Computed values

Crystal	Case	Theory	Remark	Result
near-interfacial oxygen vacancy in the SiO2/Si(001) system	5.9 Å into the amorphous SiO2 from interface 1, total charge 0, reaction: Si-Si + a free H atom → Si• + H-Si, or a bridge of H	LC-ωPBE	one path at one site in one model; an end point may not be fully relaxed; may include a change elsewhere in the stack; the path dips below its start; not checked against measurements	reaction energy, ΔE -0.83 eV
bare Ir(111) surface	band of the rock of CH3 bonded to N (the 3rd highest in wavenumber of 3 such; one mode per cell) at the reacting site before the step SiMe3* → SiMe2* + Me* (earlier: SiMe3(NMe2) dissociates at its bond to NMe2), slab model with a cell area of 1.0 nm²	PBEsol	not checked against measurements	IR intensity per cell with the field normal to the surface 0.0 km/mol